Simulation summary

| Formula | Symmetry | Method | Result |
|---|---|---|---|
| TiCoNiPt | Pmmm, No. 47 | r²SCAN | electron occupation of the 5d subshell per platinum atom 8.9; band center ε_5d − E_F of occupied Pt states -4.61 eV |
| BiMgF5 | Immm, No. 71 | r²SCAN | electron occupation of the 6s subshell per bismuth atom 1.9; DOS-weighted average of E − E_VBM over occupied Bi 6s states -7.13 eV; electron occupation of the 6p subshell per bismuth atom 0.9; DOS-weighted average of E − E_VBM over occupied Bi 6p states -4.01 eV; electron occupation of the 2p subshell per fluorine atom 5.7; DOS-weighted average of E − E_VBM over occupied F 2p states -2.37 eV |